Sr₂Ag₂Zn₃ (space group C2/m) was studied in DFT (r2SCAN), where its Re ε_r at 633 nm wavelength equals -11 and its Im(ε) at 633 nm equals 9.5.

Within DFT (r2SCAN), HfZrRh (space group I4mm) is found to have an electric field gradient V_zz at Hf of 7.85 ×10²¹ V/m², an EFG asymmetry (Hf) of 0.00, a size of the Hf NMR quadrupolar coupling C_Q of 640 MHz, a highest ν_NQR(Hf) of 137 MHz, an electric field gradient V_zz at Zr of 2.68 ×10²¹ V/m² and an EFG asymmetry (Zr) of 0.00.